Calculated properties

K<sub>2</sub>Pd<sub>6</sub>Si in Fm-3m, #225
functional: r2SCAN
rigidity modulus: 14 GPa
Young's modulus (Y): 40 GPa

BaSrHf2Pd4 in P4/mmm
functional: PBEsol
rigidity modulus: 30 GPa
Young's modulus (Y): 80 GPa

W2OsN in P63/mmc
functional: r2SCAN
rigidity modulus: 224 GPa
Young's modulus (Y): 564 GPa

W<sub>2</sub>OsRh<sub>3</sub> in P2/c, #13
functional: r2SCAN
rigidity modulus: 178 GPa
Young's modulus (Y): 454 GPa